DFT results

## TiTa₂NbC₄ [P4mm], (110) surface, 4.4 Å film
HSE06 results
calculated band gap: 0.0 eV

## Sc2CoGa, (110) film, about 9 Å thick, with Ru for the outermost Ga
HSEsol results
calculated band gap: 0.0 eV

## ScCuOS [P4/nmm], (100) surface, 7.2 Å film
HISS results
remark: doubtful: the cells may differ in a second way, such as a distortion that only some of them made, so their differences needn't come from the stated change
calculated band gap: 3.0 eV

## LaLu₇Si₈O₂₈ [P1]
r2SCAN results
calculated band gap: 5.7 eV

## Nb₂CoAl₃, (10-10)-oriented film, about 13 Å thick (on the ordered crystal's own axes), with Ru for the outermost Al
HSE06 results
calculated band gap: 0.0 eV

## MgIrZn₂ [I-4m2], (100) surface, 3.8 Å film
TM results
calculated band gap: 0.0 eV

## GaP [P4₂/mnm], (001) surface, 7.7 Å film
HSE12s results
calculated band gap: 2.2 eV
expt.: GaP (F-43m): band gap 2.25 eV (p-type)

## ScNiAlN [P4/nmm]
BEEF-vdW results
calculated band gap: 0.0 eV

## Ta₃CuAu₂Zn₆ [Cmmm]
HSE06 results
calculated band gap: 0.0 eV

## BaPdGe2 [R-3m], (11-20) surface, 8.6 Å film
r2SCAN+SOC results
calculated band gap: 0.0 eV

## BaMgS₂, (001)-oriented film, about 9 Å thick (on the ordered crystal's own axes), with Sr for the outermost Ba
HISS results
calculated band gap: 3.9 eV

## ordered Ba₀.₂₅Ca₀.₇₅Se [P4/mmm], (110) surface, 15.3 Å film
HSE06 results
calculated band gap: 2.9 eV

## In₂Ga₄Te₃SSe₂ [Cm]
HSE06+D3(BJ) results
calculated band gap: 1.8 eV

## MoRhCo₂ [P3m1]
PBEsol+DMFT results
calculated band gap: 0.0 eV

## Mn₃FeB₄ [Pm]
HSE06 results
calculated band gap: 0.0 eV

## Cs2TeCl4Br2 [I4/mmm], (100) surface, 11.3 Å film
r2SCAN+D4 results
calculated band gap: 2.6 eV